First-principles data

[RPBE-D3//r2SCAN+rVV10] HfCl4 adsorbed on fluorinated α-Al2O3(1-102), with 8.2 terminal F and 8.2 bridging F per nm², coverage 0.82 per nm², intact (remark: not checked against measurements; partly dissociated, with a bond stretched by over 18%; the surface is metastable, as it has a lower form; at best metastable, as a reacted form is lower in r2SCAN+rVV10; a bond of the surface opens): adsorption energy (negative if bound) = -1.29 eV
[HSE06-D3//r2SCAN+rVV10] hydrogen adatom on the clean GaP (110) surface, 0.80/nm² coverage (remark: the same calculation in r2SCAN+rVV10 missed its lab check; the program warned about an electronic state; the gap nearly closes, so it's sensitive to the cell and method): adsorption energy (negative if bound) = -1.65 eV, adsorption energy (against half a free H2 molecule) = 0.61 eV
[RPBE-D3//r2SCAN+rVV10] atomic Cl adsorbed on hydroxylated monoclinic HfO2(-111), with 2.3 terminal OH and 2.3 bridging OH per nm², 0.76/nm² coverage (remark: not checked against measurements): adsorption energy (negative if bound) = -1.09 eV, adsorption energy (against half a free Cl2 molecule) = 0.21 eV
[RPBE//rev-vdW-DF2] BBr3 adsorbed on Mo(110) (remark: the same calculation in rev-vdW-DF2 missed its lab check; some starts fell apart, so it may be short-lived): adsorption energy (negative if bound) = 0.04 eV, formation energy (against HBr(g), BH3(g) and H2(g)) = -1.81 eV
[r2SCAN+rVV10] SnCl4 adsorbed on bare TiN(100), coverage 0.86 per nm², intact (remark: this method missed its lab check): adsorption energy (negative if bound) = -5.28 eV
[optB88-vdW//rev-vdW-DF2] SiH3N(CH3)2 adsorbed on Co/Si-terminated CoSi(100) precovered with 1.3 iPr-amd per nm², 1.56 nm² cell, iPr-amd: N,N'-diisopropylacetamidinate (remark: the same calculation in rev-vdW-DF2 missed its lab check on clean surfaces; it may split as it lands): adsorption energy (negative if bound) = -1.20 eV
[r2SCAN+rVV10//rev-vdW-DF2] CH3CHO/Ir(211) (remark: the same calculation in rev-vdW-DF2 missed its lab check): adsorption energy (negative if bound) = -1.92 eV, formation energy (against CH4(g), H2O(g) and H2(g)) = 0.95 eV
[RPBE-D3//r2SCAN+rVV10] Hf(OiPr)4 adsorbed on Si(100)-(2×1), with one H on each dimer atom, coverage 0.42 per nm², intact (remark: not checked against measurements; counts from the monomer, though the vapour can be largely dimers): adsorption energy (negative if bound) = -0.75 eV
[vdW-DF2] NiCp2 adsorbed on bare Ru(0001), coverage 0.99 per nm², intact (remark: the same calculation in r2SCAN+rVV10 missed its lab check; partly dissociated, with a bond stretched by over 18%): adsorption energy (negative if bound) = -2.11 eV
[optB88-vdW//rev-vdW-DF2] HiPr-amd adsorbed on Cu(111), HiPr-amd: N,N'-diisopropylacetamidine (remark: the same calculation in rev-vdW-DF2 missed its lab check): adsorption energy (negative if bound) = -1.24 eV, formation energy (against CH4(g), NH3(g) and H2(g)) = 5.39 eV
[HSE06-D3//r2SCAN+rVV10] AlMe2(OiPr) adsorbed on α-cristobalite SiO2(101) with 4.9 Si-CH3 per nm², coverage 0.61 per nm², intact (remark: not checked against measurements; counts from the monomer, though the vapour can be largely dimers): adsorption energy (negative if bound) = -0.58 eV
[r2SCAN+rVV10] PhSH adsorbed on bare W(110), coverage 0.88 per nm², intact (remark: this method missed its lab check; at best metastable, as a reacted form is lower in r2SCAN+rVV10): adsorption energy (negative if bound) = -3.90 eV
[rev-vdW-DF2] BuSH adsorbed on bare CoSi2(111), ending in a Si-Co-Si trilayer, intact molecule, surface coverage 0.91 nm^-2 (remark: not checked against measurements): adsorption energy (negative if bound) = -1.11 eV
[r2SCAN+rVV10] SiMe3Cl adsorbed on fluorinated monoclinic ZrO2(-111), with 18.0 F per nm², coverage 0.75 per nm², intact (remark: not checked against measurements; the surface is metastable, as it has a lower form; a bond of the surface opens): adsorption energy (negative if bound) = -0.64 eV
[RPBE-D3//r2SCAN+rVV10] atomic H adsorbed on bare In0.5Ga0.5As(110), coverage 0.69 per nm² (remark: the same calculation in r2SCAN+rVV10 missed its lab check; the alloy is an ordered stand-in): adsorption energy (negative if bound) = -1.81 eV, adsorption energy (against half a free H2 molecule) = 0.48 eV
[rev-vdW-DF2] Al(CH3CH(CH2)CH3)2Cl surface species on the (Al,Sc)-terminated Al3Sc(111) facet (remark: this method missed its lab check): adsorption energy (negative if bound) = -1.91 eV, formation energy (against Al(s), CH4(g), HCl(g) and H2(g)) = 2.10 eV
[rev-vdW-DF2] SiBr3N(CH3)2/TiSi(210) adsorption system (Si-terminated surface, crystal axes chosen so that b < c < a) (remark: this method missed its lab check): adsorption energy (negative if bound) = -1.03 eV, formation energy (against CH4(g), NH3(g), SiH4(g), HBr(g) and H2(g)) = -1.98 eV
[r2SCAN+rVV10//rev-vdW-DF2] CH2NH/Ni(111) (remark: the same calculation in rev-vdW-DF2 missed its lab check): adsorption energy (negative if bound) = -1.62 eV, formation energy (against CH4(g), NH3(g) and H2(g)) = 1.07 eV
[rev-vdW-DF2] Si2Cl6 adsorbed on bare cubic TaN(100), distorted, coverage 0.65 per nm², intact (remark: the same calculation in r2SCAN+rVV10 missed its lab check; partly dissociated, with a bond stretched by over 18%; the thin slab distorts; the surface is metastable, as it has a lower form): adsorption energy (negative if bound) = -4.73 eV
[HSE06-D3//r2SCAN+rVV10] (benzene)(1,3-cyclohexadiene)ruthenium adsorbed on bare α-MoO3(010), intact molecule, surface coverage 0.77 nm^-2 (remark: not checked against measurements; the program warned about an electronic state; the gap nearly closes, so it's sensitive to the cell and method): adsorption energy (negative if bound) = -1.13 eV
[r2SCAN+rVV10] SiMeCl3 adsorbed on bare RuAl(110), intact molecule, surface coverage 1.00 nm^-2 (remark: this method missed its lab check; at best metastable, as a reacted form is lower in r2SCAN+rVV10): adsorption energy (negative if bound) = -0.94 eV
[r2SCAN+rVV10] SiH3(NMe2) adsorbed on hydroxylated β-Ga2O3(010), with 5.8 terminal OH and 5.8 bridging OH per nm², coverage 0.73 per nm², intact (remark: not checked against measurements): adsorption energy (negative if bound) = -0.76 eV
[HSE06-D3//r2SCAN+rVV10] acetylacetone (enol) adsorbed on β-Si3N4(0001) with 6.0 F and 6.0 NH per nm², coverage 0.67 per nm², intact (remark: not checked against measurements): adsorption energy (negative if bound) = -0.58 eV
[r2SCAN+rVV10//rev-vdW-DF2] SiH4(ads) on TaSi2(10-12) with Si termination (remark: the same calculation in rev-vdW-DF2 missed its lab check; some starts fell apart, so it may be short-lived): adsorption energy (negative if bound) = -0.91 eV